Simulation summary

Formula & System & Functional & Remark & Result \\
\hline
α-AlF$_3$ & Cr interstitial defect ($\mathrm{Cr_{i}}$), each chemical potential set to the energy per atom of the pure element & r2SCAN with HSE06 band edges & a lower state may be missing; an unsure finite-size correction; not checked against measurements & defect formation energy at mid-gap 2.01 eV; stable charge state q at midgap E$_F$ 2 e \\
zinc-blende GaAs & As-site I ($\mathrm{I_{As}}$), +2 charge state, 1 × 10²⁰ defects per cm³, excluding phonon scattering by free carriers & r2SCAN + T-matrix and Boltzmann transport & this method missed its lab check on dopants that give free carriers & lattice thermal conductivity at 300 K with defect scattering from the mass difference only 36.5 W m-1 K-1 \\